Simulation summary

Q: What does PET-MAD-S 1.6+D3(BJ) (machine-learned potential) give for Hg2SnSiP4 (space group Ama2)?
A: The arithmetic mean of the Voigt and Reuss shear moduli is 31.84 GPa, the Young's modulus (Voigt–Reuss–Hill average) is 83.17 GPa, the ω_max(Γ) of the simulation cell is 502.6 cm^-1, the total energy with respect to the I-4-ordered phase is 32.46 meV per atom, the Poisson's ratio (Voigt–Reuss–Hill average) is 0.306 and the longitudinal wave speed cL in a polycrystal is 4.327 km s⁻¹.

Q: What does r2SCAN give for GdTlSe2 (space group R-3m)?
A: The arithmetic mean of the Voigt and Reuss shear moduli is 24.33 GPa, the Young's modulus (Voigt–Reuss–Hill average) is 61.23 GPa, the elastic tensor component C11 is 77.12 GPa, the elastic tensor component C12 is 22.22 GPa, the elastic tensor component C13 is 27.73 GPa and the elastic tensor component C33 is 70.34 GPa.

Q: What does PET-OMat-S (machine-learned potential) give for Zr4Ni4Si3Ge (space group Pm)?
A: The arithmetic mean of the Voigt and Reuss shear moduli is 74.59 GPa, the Young's modulus (Voigt–Reuss–Hill average) is 193.1 GPa, the Poisson's ratio (Voigt–Reuss–Hill average) is 0.294, the longitudinal wave speed cL in a polycrystal is 6.093 km s⁻¹, the aggregate shear-wave velocity VS is 3.289 km s⁻¹ and the Debye temperature from elastic wave velocities is 441.4 K.

Task: estimate the PET-OMat-S (machine-learned potential) result for Hg2MgZn3S6 (space group Pm).
Answer: arithmetic mean of the Voigt and Reuss shear moduli 22.92 GPa, Young's modulus (Voigt–Reuss–Hill average) 60.82 GPa, Poisson's ratio (Voigt–Reuss–Hill average) 0.327, longitudinal wave speed cL in a polycrystal 4.248 km s⁻¹, aggregate shear-wave velocity VS 2.156 km s⁻¹ and Debye temperature from elastic wave velocities 253.6 K

Q: What does LDA give for LaHg2Cd (space group Fm-3m) (on the lattice of LaHg2Tl)?
A: The arithmetic mean of the Voigt and Reuss shear moduli is 15.47 GPa, the Young's modulus (Voigt–Reuss–Hill average) is 42.55 GPa, the elastic tensor component C11 is 75.21 GPa, the elastic tensor component C12 is 48.01 GPa, the elastic tensor component C44 is 16.85 GPa and the Poisson's ratio (Voigt–Reuss–Hill average) is 0.376.

Task: estimate the PET-MAD-S 1.6 (machine-learned potential) result for tetragonal At2 Zn1 (space group I-42d, #122) (remark: doubtful: it relaxed to a cell whose proportions differ from the given one's by over 8%).
Answer: arithmetic mean of the Voigt and Reuss shear moduli 6.74 GPa, Young's modulus (Voigt–Reuss–Hill average) 17.19 GPa, elastic tensor component C11 17.51 GPa, elastic tensor component C12 7.58 GPa, elastic tensor component C13 11.71 GPa and elastic tensor component C33 20.63 GPa

Q: What does PBEsol give for tetragonal Al1 In2 N4 Y1 (space group P4/mmm, #123)?
A: The arithmetic mean of the Voigt and Reuss shear moduli is 118.2 GPa, the Young's modulus (Voigt–Reuss–Hill average) is 291.4 GPa, the elastic tensor component C11 is 315.1 GPa, the elastic tensor component C12 is 116.9 GPa and the elastic tensor component C13 is 115.3 GPa.

Q: What does MACE-MPA-0 (machine-learned potential) give for cubic Fe1 Mn7 (space group Fm-3m, #225)?
A: The arithmetic mean of the Voigt and Reuss shear moduli is 61.53 GPa, the Young's modulus (Voigt–Reuss–Hill average) is 159.4 GPa, the elastic tensor component C11 is 164.6 GPa, the elastic tensor component C12 is 112.2 GPa, the elastic tensor component C44 is 107.7 GPa and the Poisson's ratio (Voigt–Reuss–Hill average) is 0.295.

Task: estimate the MACE-MPA-0 (machine-learned potential) result for orthorhombic Ge2 Ni1 Si2 V3 (space group Pmm2, #25).
Answer: arithmetic mean of the Voigt and Reuss shear moduli 54.54 GPa, Young's modulus (Voigt–Reuss–Hill average) 144.5 GPa, Poisson's ratio (Voigt–Reuss–Hill average) 0.325, longitudinal wave speed cL in a polycrystal 5.760 km s⁻¹, aggregate shear-wave velocity VS 2.934 km s⁻¹ and Debye temperature from elastic wave velocities 410.8 K

Q: What does PET-OMAD-S (machine-learned potential) give for K4LiCuAsP (space group Cm)?
A: The arithmetic mean of the Voigt and Reuss shear moduli is 12.03 GPa, the Young's modulus (Voigt–Reuss–Hill average) is 29.91 GPa, the Poisson's ratio (Voigt–Reuss–Hill average) is 0.243, the longitudinal wave speed cL in a polycrystal is 3.740 km s⁻¹, the aggregate shear-wave velocity VS is 2.180 km s⁻¹ and the Debye temperature from elastic wave velocities is 239.2 K.

Q: What does PBEsol give for tetragonal Cu1 In1 Mg2 S4 (space group I-42m, #121)?
A: The arithmetic mean of the Voigt and Reuss shear moduli is 20.99 GPa, the Young's modulus (Voigt–Reuss–Hill average) is 56.94 GPa, the elastic tensor component C11 is 81.72 GPa, the elastic tensor component C12 is 59.78 GPa and the elastic tensor component C13 is 57.54 GPa.

Q: What does PET-OMAD-S (machine-learned potential) give for monoclinic Ge4 In2 La3 (space group C2/m, #12)?
A: The arithmetic mean of the Voigt and Reuss shear moduli is 17.60 GPa, the Young's modulus (Voigt–Reuss–Hill average) is 48.23 GPa, the Poisson's ratio (Voigt–Reuss–Hill average) is 0.370, the longitudinal wave speed cL in a polycrystal is 3.483 km s⁻¹, the aggregate shear-wave velocity VS is 1.581 km s⁻¹ and the Debye temperature from elastic wave velocities is 182.6 K.

Task: estimate the r2SCAN result for tetragonal Co4 Pb1 Sc5 (space group P4/mmm, #123) (remark: doubtful).
Answer: arithmetic mean of the Voigt and Reuss shear moduli 41.94 GPa, Young's modulus (Voigt–Reuss–Hill average) 107.5 GPa, elastic tensor component C11 172.5 GPa, elastic tensor component C12 43.93 GPa, elastic tensor component C13 53.94 GPa and elastic tensor component C33 105.0 GPa

Task: estimate the MACE-MPA-0 (machine-learned potential) result for tetragonal Al5 Cu3 Ni1 Pt1 (space group P4mm, #99).
Answer: arithmetic mean of the Voigt and Reuss shear moduli 27.37 GPa, Young's modulus (Voigt–Reuss–Hill average) 77.21 GPa, elastic tensor component C11 146.7 GPa, elastic tensor component C12 141.2 GPa, elastic tensor component C13 142.5 GPa and elastic tensor component C33 151.0 GPa

Task: estimate the PET-OMat-S (machine-learned potential) result for tetragonal As1 Co1 Fe1 (space group P4/nmm, #129).
Answer: arithmetic mean of the Voigt and Reuss shear moduli 36.54 GPa, Young's modulus (Voigt–Reuss–Hill average) 100.2 GPa, elastic tensor component C11 191.4 GPa, elastic tensor component C12 71.26 GPa, elastic tensor component C13 89.15 GPa and elastic tensor component C33 318.7 GPa

Q: What does PET-OMat-S (machine-learned potential) give for monoclinic Cd2 Cl12 K1 Rb1 Rh2 (space group C2, #5)?
A: The arithmetic mean of the Voigt and Reuss shear moduli is 7.41 GPa, the Young's modulus (Voigt–Reuss–Hill average) is 19.45 GPa, the Poisson's ratio (Voigt–Reuss–Hill average) is 0.313, the longitudinal wave speed cL in a polycrystal is 3.000 km s⁻¹, the aggregate shear-wave velocity VS is 1.565 km s⁻¹ and the Debye temperature from elastic wave velocities is 167.9 K.

Q: What does PET-OMAD-S (machine-learned potential) give for ZrPdGe (space group P63mc)?
A: The arithmetic mean of the Voigt and Reuss shear moduli is 57.90 GPa, the Young's modulus (Voigt–Reuss–Hill average) is 152.5 GPa, the E − E(Pnma) is 93.23 meV per atom, the Poisson's ratio (Voigt–Reuss–Hill average) is 0.317, the longitudinal wave speed cL in a polycrystal is 5.000 km s⁻¹ and the aggregate shear-wave velocity VS is 2.587 km s⁻¹.

Q: What does LDA give for trigonal Se2 Si1 (space group P-3m1, #164)?
A: The arithmetic mean of the Voigt and Reuss shear moduli is 28.74 GPa, the Young's modulus (Voigt–Reuss–Hill average) is 70.38 GPa, the E − E(I-42d) is 18.35 meV per atom and the Poisson's ratio (Voigt–Reuss–Hill average) is 0.224.

Q: What does MEAM (force field) give for tetragonal Fe4 Mn4 Ni1 (space group I4/mmm, #139)?
A: The arithmetic mean of the Voigt and Reuss shear moduli is 59.49 GPa, the Young's modulus (Voigt–Reuss–Hill average) is 157.8 GPa, the elastic tensor component C11 is 198.8 GPa, the elastic tensor component C12 is 123.8 GPa, the elastic tensor component C13 is 135.7 GPa and the elastic tensor component C33 is 176.2 GPa.

Q: What does MACE-MPA-0 (machine-learned potential) give for monoclinic Hf1 Te4 V2 (space group Cm, #8)?
A: The arithmetic mean of the Voigt and Reuss shear moduli is 27.29 GPa, the Young's modulus (Voigt–Reuss–Hill average) is 67.55 GPa, the Poisson's ratio (Voigt–Reuss–Hill average) is 0.238, the longitudinal wave speed cL in a polycrystal is 3.273 km s⁻¹, the aggregate shear-wave velocity VS is 1.920 km s⁻¹ and the Debye temperature from elastic wave velocities is 215.8 K.

Q: What does rVV10 give for monoclinic C9H3I2NO2S (space group C2/c, #15)?
A: The arithmetic mean of the Voigt and Reuss shear moduli is 4.96 GPa, the Young's modulus (Voigt–Reuss–Hill average) is 13.11 GPa and the Poisson's ratio (Voigt–Reuss–Hill average) is 0.323.

Task: estimate the MACE-MPA-0 (machine-learned potential) result for tetragonal Ag1 Ba2 Co1 N1 (space group P4/mmm, #123).
Answer: arithmetic mean of the Voigt and Reuss shear moduli 17.24 GPa, Young's modulus (Voigt–Reuss–Hill average) 45.54 GPa, elastic tensor component C11 64.95 GPa, elastic tensor component C12 16.55 GPa, elastic tensor component C13 22.56 GPa and elastic tensor component C33 161.0 GPa

Task: estimate the SevenNet-l3i5 (machine-learned potential) result for NbCrPt6 (space group P4/mmm).
Answer: arithmetic mean of the Voigt and Reuss shear moduli 59.38 GPa, Young's modulus (Voigt–Reuss–Hill average) 162.9 GPa, elastic tensor component C11 269.7 GPa, elastic tensor component C12 189.5 GPa, elastic tensor component C13 179.3 GPa and elastic tensor component C33 274.0 GPa

Q: What does r2SCAN give for Li2NbVS4 (space group P-6m2) (on the lattice of Li2NbVSe4)?
A: The arithmetic mean of the Voigt and Reuss shear moduli is 36.52 GPa, the Young's modulus (Voigt–Reuss–Hill average) is 85.25 GPa, the elastic tensor component C11 is 126.5 GPa, the elastic tensor component C12 is 24.28 GPa, the elastic tensor component C13 is 2.83 GPa and the elastic tensor component C33 is 84.46 GPa.

Task: estimate the PET-OMat-S (machine-learned potential) result for orthorhombic B4 Pt1 Ti3 (space group Pmmm, #47).
Answer: arithmetic mean of the Voigt and Reuss shear moduli 162.3 GPa, Young's modulus (Voigt–Reuss–Hill average) 392.0 GPa, Poisson's ratio (Voigt–Reuss–Hill average) 0.207, longitudinal wave speed cL in a polycrystal 7.572 km s⁻¹, aggregate shear-wave velocity VS 4.601 km s⁻¹ and Debye temperature from elastic wave velocities 694.8 K

Task: estimate the r²SCAN+D3(BJ) result for trigonal H2 O6 P2 Zr1 (space group P-3m1, #164).
Answer: arithmetic mean of the Voigt and Reuss shear moduli 28.48 GPa, Young's modulus (Voigt–Reuss–Hill average) 70.69 GPa, elastic tensor component C11 189.7 GPa, elastic tensor component C12 59.62 GPa and elastic tensor component C13 20.27 GPa

Q: What does MACE-MPA-0 (machine-learned potential) give for SrNiCuZn (space group R3m)?
A: The arithmetic mean of the Voigt and Reuss shear moduli is 25.25 GPa, the Young's modulus (Voigt–Reuss–Hill average) is 64.21 GPa, the elastic tensor component C11 is 120.5 GPa, the elastic tensor component C12 is 46.44 GPa, the elastic tensor component C13 is 11.12 GPa and the elastic tensor component C33 is 70.80 GPa.

Task: estimate the SevenNet-l3i5 (machine-learned potential) result for tetragonal Co1 Ni4 Pt3 (space group P4/mmm, #123).
Answer: arithmetic mean of the Voigt and Reuss shear moduli 75.33 GPa, Young's modulus (Voigt–Reuss–Hill average) 202.6 GPa, elastic tensor component C11 352.2 GPa, elastic tensor component C12 146.6 GPa, elastic tensor component C13 191.9 GPa and elastic tensor component C33 227.0 GPa

Task: estimate the SevenNet-0 (machine-learned potential) result for Y2AuPt3 (space group P4mm).
Answer: arithmetic mean of the Voigt and Reuss shear moduli 24.27 GPa, Young's modulus (Voigt–Reuss–Hill average) 67.90 GPa, elastic tensor component C11 130.1 GPa, elastic tensor component C12 97.11 GPa, elastic tensor component C13 91.22 GPa and elastic tensor component C33 206.1 GPa

Task: estimate the SevenNet-0 (machine-learned potential) result for orthorhombic Co4 Ir2 Mo1 Ti1 (space group Amm2, #38).
Answer: arithmetic mean of the Voigt and Reuss shear moduli 53.49 GPa, Young's modulus (Voigt–Reuss–Hill average) 148.2 GPa, Poisson's ratio (Voigt–Reuss–Hill average) 0.385, longitudinal wave speed cL in a polycrystal 4.792 km s⁻¹, aggregate shear-wave velocity VS 2.073 km s⁻¹ and Debye temperature from elastic wave velocities 298.5 K

Q: What does MACE-MPA-0 (machine-learned potential) give for monoclinic Ag6 Cr1 Pd2 (space group C2/m, #12)?
A: The arithmetic mean of the Voigt and Reuss shear moduli is 34.78 GPa, the Young's modulus (Voigt–Reuss–Hill average) is 93.41 GPa, the Poisson's ratio (Voigt–Reuss–Hill average) is 0.343, the longitudinal wave speed cL in a polycrystal is 3.843 km s⁻¹, the aggregate shear-wave velocity VS is 1.879 km s⁻¹ and the Debye temperature from elastic wave velocities is 244.0 K.

Q: What does WC give for Sr2In (space group P-62m)?
A: The arithmetic mean of the Voigt and Reuss shear moduli is 10.80 GPa, the Young's modulus (Voigt–Reuss–Hill average) is 28.36 GPa, the elastic tensor component C11 is 40.23 GPa, the elastic tensor component C12 is 18.09 GPa, the elastic tensor component C13 is 21.50 GPa and the elastic tensor component C33 is 27.98 GPa.